Task: estimate the DFT (PBEsol) result for AlBN2 (space group P-4m2, #115).
Answer: lowest optical phonon at the zone centre (negative if imaginary) 423.5 cm⁻¹, mean electronic relative permittivity 4.859, long-wavelength refractive index (mean over directions) 2.204 and birefringence (extraordinary less ordinary index) 0.005

Q: What does DFT (PBE) give for Ge (space group Ia-3, #206)?
A: The lowest optical phonon at the zone centre (negative if imaginary) is 72.73 cm⁻¹.

Q: What does EAM (force field) give for Fe7Pt (space group Cmmm)?
A: The lowest optical phonon at the zone centre (negative if imaginary) is 40.02 cm⁻¹.

Task: estimate the CHGNet 0.3.0 (machine-learned potential) result for Zn4CdSnO6 (space group R3, #146).
Answer: lowest optical phonon at the zone centre (negative if imaginary) 64.37 cm⁻¹